We ran DFT (r2SCAN) on ordered ZnSe0.5S0.5 in P4/nmm (2 + 2 superlattice) and found that its density is 5.715 g/cm³, its mean distance to the nearest neighbour is 2.510 Å, its lattice constant a is 3.677 Å, its lattice constant c is 10.39 Å, its mean distance from Se to its 6 nearest neighbours is 2.637 Å and its mean distance from S to its 6 nearest neighbours is 2.563 Å. We ran DFT (PBEsol) on CaBrCl in Cmmm (1 + 1 superlattice) and found that its density is 2.853 g/cm³, its mean distance to the nearest neighbour is 2.768 Å, its lattice constant a is 8.903 Å, its lattice constant b is 9.619 Å, its lattice constant c is 4.225 Å and its mean distance from Br to its 3 nearest neighbours is 2.867 Å. When ordered SnSe0.5S0.5 in Pm (1 + 1 superlattice) is calculated with r2SCAN+rVV10, the density is 5.638 g/cm³, the mean distance to the nearest neighbour is 2.673 Å, the lattice constant a is 4.356 Å, the lattice constant b is 4.091 Å, the lattice constant c is 6.079 Å and the β of the conventional cell is 108.7 °. When AsPTe2S4 in P1 (1 + 1 superlattice) is calculated with DFT (PBEsol), the density is 3.617 g/cm³, the mean distance to the nearest neighbour is 2.242 Å, the lattice constant a is 4.762 Å, the lattice constant b is 5.891 Å, the lattice constant c is 8.527 Å and the mean distance from As to its 3 nearest neighbours is 2.295 Å. When ordered Mo0.5W0.5N2 in P-6m2 (2 + 2 superlattice) is calculated with hybrid DFT (HSE06), the density is 9.957 g/cm³, the mean distance to the nearest neighbour is 1.623 Å, the lattice constant a is 2.893 Å, the lattice constant c is 15.45 Å, the mean distance from Mo to its 6 nearest neighbours is 2.073 Å and the mean distance from W to its 6 nearest neighbours is 2.079 Å. We ran DFT (r2SCAN) on NbMnNi2 in I4/mmm and found that its density is 8.626 g/cm³, its mean distance to the nearest neighbour is 2.610 Å, its lattice constant a is 3.691 Å, its lattice constant c is 7.497 Å and its mean distance from Nb to its 12 nearest neighbours is 2.623 Å. When Pb2Sn4S4TeSe in Cm (2 + 2 superlattice) is calculated with DFT (r2SCAN), the density is 5.689 g/cm³, the mean distance to the nearest neighbour is 2.733 Å, the lattice constant a is 6.331 Å, the lattice constant b is 18.18 Å, the lattice constant c is 12.42 Å and the β of the conventional cell is 90.10 °. We ran DFT (r2SCAN) on TaWRu4In2 in R-3m (2 + 2 superlattice) and found that its density is 13.23 g/cm³, its mean distance to the nearest neighbour is 2.709 Å, its lattice constant a is 4.461 Å, its lattice constant c is 43.64 Å, its mean distance from Ta to its 8 nearest neighbours is 2.739 Å and its mean distance from W to its 8 nearest neighbours is 2.721 Å. We ran DFT (PBEsol) on La2ScGaC in P4/mmm and found that its density is 5.638 g/cm³, its mean distance to the nearest neighbour is 2.607 Å, its lattice constant a is 5.173 Å, its lattice constant c is 4.452 Å and its mean distance from La to its 2 nearest neighbours is 2.587 Å. When Ti6NbMoCu4 in Pmmm (2 + 2 superlattice) is calculated with DFT (PBEsol), the density is 6.869 g/cm³, the mean distance to the nearest neighbour is 2.650 Å, the lattice constant a is 3.126 Å, the lattice constant b is 8.927 Å, the lattice constant c is 12.65 Å and the mean distance from Mo to its 14 nearest neighbours is 2.842 Å. We ran DFT (r2SCAN) on PbCu2O3 in Pmmn and found that its density is 7.284 g/cm³, its mean distance to the nearest neighbour is 1.962 Å, its lattice constant a is 3.942 Å, its lattice constant b is 11.22 Å and its mean distance from Pb to its 6 nearest neighbours is 2.626 Å. We ran rev-vdW-DF2 on SnTeSe in P3m1 (1 + 1 superlattice) and found that its density is 6.417 g/cm³ and its mean distance from Te to its 3 nearest neighbours is 2.981 Å. We ran DFT (PBEsol) on PtCo4 in I4/m and found that its density is 12.53 g/cm³, its mean distance to the nearest neighbour is 2.447 Å, its lattice constant a is 5.652 Å, its lattice constant c is 3.576 Å and its mean distance from Pt to its 12 nearest neighbours is 2.545 Å. We ran DFT (r2SCAN) on Zr2CN in Pmmn (2 + 2 superlattice) and found that its density is 6.873 g/cm³, its mean distance to the nearest neighbour is 2.306 Å, its lattice constant a is 3.292 Å, its lattice constant b is 4.641 Å, its lattice constant c is 6.593 Å and its mean distance from N to its 6 nearest neighbours is 2.338 Å. We ran DFT (r2SCAN) on AgIn3As2Se2 in P-4m2 and found that its density is 5.571 g/cm³, its mean distance to the nearest neighbour is 2.637 Å, its lattice constant a is 4.290 Å, its lattice constant c is 12.31 Å and its mean distance from As to its 4 nearest neighbours is 2.636 Å. We ran DFT (PBEsol) on CoNiFeCu in Pmm2 (1 + 1 superlattice) and found that its density is 9.112 g/cm³, its mean distance to the nearest neighbour is 2.446 Å, its lattice constant a is 2.457 Å, its lattice constant b is 8.041 Å, its lattice constant c is 4.373 Å and its mean distance from Cu to its 12 nearest neighbours is 2.482 Å. When TaNbV2Cr2 in P-4m2 (2 + 2 superlattice) is calculated with DFT (r2SCAN), the density is 9.268 g/cm³, the mean distance to the nearest neighbour is 2.577 Å, the lattice constant a is 4.959 Å, the lattice constant c is 6.990 Å, the mean distance from Cr to its 6 nearest neighbours is 2.453 Å and the mean distance from V to its 6 nearest neighbours is 2.501 Å. When La2FeIrPd2Sb4 in P4mm (1 + 1 superlattice) is calculated with DFT (r2SCAN), the density is 9.351 g/cm³, the mean distance to the nearest neighbour is 2.742 Å, the lattice constant a is 4.598 Å, the lattice constant c is 10.30 Å, the mean distance from Ir to its 5 nearest neighbours is 2.628 Å and the mean distance from Fe to its 5 nearest neighbours is 2.517 Å. When Ni2Pd3Au in Cmmm is calculated with DFT (PBEsol), the density is 12.79 g/cm³, the mean distance to the nearest neighbour is 2.623 Å, the lattice constant a is 3.829 Å, the lattice constant b is 11.40 Å, the lattice constant c is 3.769 Å and the mean distance from Ni to its 12 nearest neighbours is 2.673 Å. We ran hybrid DFT (HSE06) on Rb2InGaAs2H2 in P3m1 (1 + 1 superlattice) and found that its density is 4.208 g/cm³, its mean distance to the nearest neighbour is 2.211 Å, its lattice constant a is 4.224 Å, its lattice constant c is 12.96 Å, its mean distance from Ga to its nearest neighbour is 1.638 Å and its mean distance from In to its nearest neighbour is 1.830 Å. We ran DFT (PBEsol) on LaYOs4 in F-43m (1 + 1 superlattice) and found that its density is 15.03 g/cm³, its mean distance to the nearest neighbour is 2.833 Å, its lattice constant a is 7.589 Å, its mean distance from Y to its 16 nearest neighbours is 3.181 Å and its mean distance from La to its 16 nearest neighbours is 3.182 Å. We ran hybrid DFT (HSE06) on AgAlGaS3Br in Cm (1 + 1 superlattice) and found that its density is 3.731 g/cm³, its mean distance to the nearest neighbour is 2.295 Å, its lattice constant a is 12.68 Å, its lattice constant b is 3.698 Å, its lattice constant c is 7.310 Å and its β of the conventional cell is 98.55 °. We ran DFT (r2SCAN) on ordered Zr1.5Ti1.5Sn in P-6m2 (1 + 1 superlattice) and found that its density is 6.720 g/cm³, its mean distance to the nearest neighbour is 3.040 Å, its lattice constant a is 6.130 Å, its lattice constant c is 4.971 Å, its mean distance from Ti to its 12 nearest neighbours is 3.057 Å and its mean distance from Zr to its 12 nearest neighbours is 3.060 Å. We ran DFT (r2SCAN) on Li2CaPH in Cmcm and found that its density is 1.917 g/cm³, its mean distance to the nearest neighbour is 2.132 Å, its lattice constant a is 3.977 Å, its lattice constant b is 10.40 Å, its lattice constant c is 7.197 Å and its mean distance from Ca to its 17 nearest neighbours is 3.094 Å. We ran DFT (r2SCAN) on MgHfNbC in P2/c (2 + 2 superlattice) and found that its density is 7.534 g/cm³, its mean distance to the nearest neighbour is 2.421 Å, its lattice constant a is 7.974 Å, its lattice constant b is 6.465 Å, its lattice constant c is 5.482 Å and its β of the conventional cell is 106.3 °. We ran DFT (r2SCAN) on SrCaAgMg in P-1 (2 + 2 superlattice) and found that its density is 3.294 g/cm³, its mean distance to the nearest neighbour is 3.017 Å, its lattice constant a is 6.585 Å, its lattice constant b is 9.025 Å, its lattice constant c is 9.326 Å and its mean distance from Sr to its 7 nearest neighbours is 3.500 Å. We ran hybrid DFT (HSE06) on K2AlInSb2 in P2_1/m (4 + 4 superlattice) and found that its density is 3.672 g/cm³, its mean distance to the nearest neighbour is 3.008 Å, its lattice constant a is 8.133 Å, its lattice constant b is 4.597 Å, its lattice constant c is 22.75 Å and its β of the conventional cell is 99.59 °. When CsKCeI5Br in Cm (2 + 2 superlattice) is calculated with DFT (r2SCAN), the density is 4.121 g/cm³, the mean distance to the nearest neighbour is 3.098 Å, the lattice constant a is 14.38 Å, the lattice constant b is 8.335 Å, the lattice constant c is 14.01 Å and the β of the conventional cell is 99.69 °. We ran HSE06+D3 on YLuH2ClI3 in P3m1 (2 + 2 superlattice) and found that its density is 5.688 g/cm³, its mean distance to the nearest neighbour is 2.622 Å, its lattice constant a is 3.887 Å, its lattice constant c is 30.43 Å, its mean distance from Y to its 3 nearest neighbours is 2.245 Å and its mean distance from Lu to its 3 nearest neighbours is 2.244 Å. We ran DFT (r2SCAN) on HfZrTiAlN in Amm2 (1 + 1 superlattice) and found that its density is 7.441 g/cm³, its mean distance to the nearest neighbour is 2.305 Å, its lattice constant a is 8.828 Å, its lattice constant b is 3.245 Å, its lattice constant c is 11.17 Å and its mean distance from Zr to its 2 nearest neighbours is 2.248 Å. When Ba2CPNIBr in Cm (1 + 1 superlattice) is calculated with DFT (r2SCAN), the density is 3.833 g/cm³, the mean distance to the nearest neighbour is 2.389 Å, the lattice constant a is 9.547 Å, the lattice constant b is 5.089 Å, the lattice constant c is 9.746 Å and the β of the conventional cell is 99.84 °. When Ba2CoGe in R3m is calculated with DFT (r2SCAN), the density is 4.810 g/cm³, the mean distance to the nearest neighbour is 2.867 Å, the lattice constant a is 4.243 Å, the lattice constant c is 26.98 Å and the mean distance from Ba to its 6 nearest neighbours is 3.284 Å.